{"compound": "amorphous Al2O3 with 7.2 OH per nm²", "system": "reaction O-[C2H5]* + MoO2Cl2 → O-MoOCl2(O[C2H5])* at a full inhibitor layer of iodoethane (bound by EtI + H* → C2H5* + HI; 4.5 per nm²), less one molecule per cell,, 1.11 nm² cell, gas at 10 Pa", "method": "transition-state theory on optB88-vdW//r2SCAN+rVV10", "remark": "not checked against measurements; one patch of a glass that a learned potential made; the slab has a lower form; with estimated vibrations", "log10 of the net rate per site in s⁻¹, ignoring competing reactions (250 °C)": -13.9, "log10 of the net rate per site in s⁻¹, ignoring competing reactions (400 °C)": -11.0, "log10 of the net rate per site in s⁻¹, ignoring competing reactions (550 °C)": -9.2}
{"compound": "BN", "space_group": "P63mc", "system": "I1 stacking fault on (0001)", "method": "r2SCAN", "expansion normal to the fault [Å]": -0.02, "step in an electron's potential energy across the fault (going towards the cation face) [eV]": -0.044}
{"compound": "amorphous In-Ga-Zn-O (In:Ga:Zn = 3:2:1)", "system": "O atom (bonded to 1 In and 2 Ga; 3.09 Å from the defect) at an O vacancy holding two H (charge 0; as two H on metals; the missing O was bonded to 2 In, 1 Ga and 1 Zn; nearest metals Zn at 1.9 Å, Ga at 2.1 Å, In at 2.5 Å, In at 3.1 Å and In at 3.6 Å)", "method": "r2SCAN", "remark": "such values missed their lab check; a learned potential made the glass; the sign means little, as η is near 1", "quadrupole coupling C_Q of ¹⁷O [MHz]": 3.98, "field-gradient asymmetry η": 0.93}
{"compound": "reaction 2 Ru(dmbd)(CO)3(g) + 3 SiH3CH3(g) → Ru2Si3(s) + 15/2 C2H2(g) + 6 CO(g) + 23/2 H2(g)", "system": "dmbd: 2,3-dimethylbutadiene", "method": "ωB97M(2) with measured sublimation enthalpies and rev-vdW-DF2's formation energy of the solid", "remark": "the same calculation in ωB97M-V missed its lab check", "reaction enthalpy at 298 K [eV]": 20.29}
{"compound": "wurtzite GaN", "system": "gallium-site arsenic, N↑ − N↓ equivalent to 1 μB at q = +1 and 0 μB at q = 0", "method": "HSE06", "remark": "one charge is never the lowest (negative U); one vibration describes it poorly; such barriers missed their lab check, and real ones can be far lower", "classical capture barrier from the configuration-coordinate curves (electron capture at charge +1) [eV]": 0.02, "Marcus capture barrier (electron capture at charge +1) [eV]": 0.03, "Marcus capture barrier (hole capture at charge 0) [eV]": 0.35}
{"compound": "Ta 2-atom cluster on dimerized Si(100)-(2×1) carrying a single H on every dimer atom", "system": "putative ground state, reactive adsorption included", "method": "HSE06+D3(BJ)//r2SCAN+rVV10", "remark": "the same calculation in r2SCAN+rVV10 missed its lab check; it reacts with the surface, and a lower structure may well be missing", "binding energy per atom against isolated adatoms (positive if bound) [eV]": 0.86, "binding energy per atom against free atoms (positive if bound) [eV]": 5.74}
{"compound": "Cl2 adsorbed on H-terminated Ge(100)-(2×1) with one H per dimer atom", "system": "coverage 0.78 per nm², reacted: split into 2 × Cl (on Ge), 1 Cl-Cl bond opened", "method": "RPBE-D3//r2SCAN+rVV10", "remark": "not checked against measurements; other products may be lower", "reactive adsorption energy from the gas (negative if exothermic) [eV]": -2.94}
{"compound": "tungstenite (WS2)", "space_group": "P63/mmc", "system": "boron interstitial", "method": "DD-RSH-CAM", "remark": "a lower state may be missing; a further charge may be stable; this method missed its lab check", "highest stable charge [e]": 1}
{"compound": "CH3N(CH2)CH2CN(CH)CH3* → CH3N(CH)CH2CN(CH)CH3* + H* on Al/Co-terminated CoAl(110)", "method": "r2SCAN+rVV10//rev-vdW-DF2", "remark": "the same calculation in rev-vdW-DF2 missed its lab check; the slab's lower magnetic state isn't used", "activation barrier from the adsorbed reactant [eV]": 0.48}
{"compound": "B20 CoSi(001)/TiN(111) CSL heterointerface (Ti-terminated TiN) with interstitial H", "system": "minimum-energy interstitial site, 1 solute atom/1.15 nm², supercell matching 6:15 surface cells, rotation θ = 0°, ε(TiN) = 1.5%, -2.4%", "method": "r2SCAN", "remark": "not checked against measurements; an idealized interface, with no sites tried inside the TiN; the host has moments that may be an artifact; the interface was relaxed in a higher electronic state", "segregation energy from an interstitial site in bulk CoSi (negative if bound) [eV]": -1.07}
{"compound": "4H-SiC", "system": "tungsten interstitial, 4H polytype, charge +1, spin 1/2, about C3v symmetry, nucleus: W with 6 C at 2.19 to 2.31 Å and 6 Si at 2.21 to 2.55 Å, part of the defect and with the most spin", "method": "DD-PBE0 on HSE06 geometries", "remark": "transition-metal guests' couplings missed their lab check; the orbital term is left out, and may be large; the isotropic part lacks core polarization", "axial ¹⁸³W hyperfine coupling b (A∥ = a + 2b) [MHz]": 17.5}
{"compound": "the reaction Mo(NH3)F4* → Mo(NH2)(HF)F3* on Mo/N-terminated β-Mo2N(001)", "method": "harmonic transition-state theory on optB88-vdW//rev-vdW-DF2", "remark": "the same calculation in rev-vdW-DF2 missed its lab check on barriers", "log10 of the forward rate constant in s⁻¹ (200 °C)": 1.0, "log10 of the forward rate constant in s⁻¹ (300 °C)": 2.9, "log10 of the forward rate constant in s⁻¹ (400 °C)": 4.2, "log10 of the backward rate constant in s⁻¹ (300 °C)": 10.1}